Computed values

At the the Boltzmann equation for a metal (r2SCAN, scaled by Ziman's formula, with PBEsol's spin-orbit correction) level, C49 HfSi2 (spin-orbit: if heavy) shows a Ziman resistivity ρ_e-ph at T = 77 K (r²SCAN plus SOC correction, if any) of 1.93 uOhm cm. At the the Boltzmann equation for a metal (r2SCAN, scaled by Ziman's formula, with PBEsol's spin-orbit correction) level, lutetium thorium tin boride (Lu2Th3Sn3B) (P63/mcm, No. 193) (spin-orbit: if heavy) shows a Ziman resistivity ρ_e-ph at T = 77 K (r²SCAN plus SOC correction, if any) of 20.96 uOhm cm. According to the Boltzmann equation for a metal (r2SCAN, scaled by Ziman's formula, with PBEsol's spin-orbit correction), Hf2BAs (P63/mmc, No. 194) (spin-orbit: if heavy) has a Ziman resistivity ρ_e-ph at T = 77 K (r²SCAN plus SOC correction, if any) of 2.56 uOhm cm. According to the Boltzmann equation for a metal (r2SCAN, scaled by Ziman's formula, with PBEsol's spin-orbit correction), intermetallic Ta2VRe2 (I4mm, No. 107) has a Ziman resistivity ρ_e-ph at T = 77 K (r²SCAN plus SOC correction, if any) of 0.60 uOhm cm. At the the Boltzmann equation for a metal (r2SCAN, scaled by Ziman's formula, with PBEsol's spin-orbit correction) level, intermetallic HfTa4WGa4 (P4/m, No. 83) (spin-orbit: if heavy) shows a Ziman resistivity ρ_e-ph at T = 77 K (r²SCAN plus SOC correction, if any) of 3.90 uOhm cm. According to the Boltzmann equation for a metal (r2SCAN, scaled by Ziman's formula, with PBEsol's spin-orbit correction), CaIrSi (Pnma) (spin-orbit: if heavy) has a Ziman resistivity ρ_e-ph at T = 77 K (r²SCAN plus SOC correction, if any) of 6.50 uOhm cm. At the the Boltzmann equation for a metal (r2SCAN, scaled by Ziman's formula, with PBEsol's spin-orbit correction) level, Th3As2Se (Immm, No. 71) (spin-orbit: if heavy) shows a Ziman resistivity ρ_e-ph at T = 77 K (r²SCAN plus SOC correction, if any) of 4.01 uOhm cm. At the the Boltzmann equation for a metal (r2SCAN, scaled by Ziman's formula, with PBEsol's spin-orbit correction) level, Y3Sb2Te (Immm) (spin-orbit: if heavy) shows a Ziman resistivity ρ_e-ph at T = 77 K (r²SCAN plus SOC correction, if any) of 3.45 uOhm cm.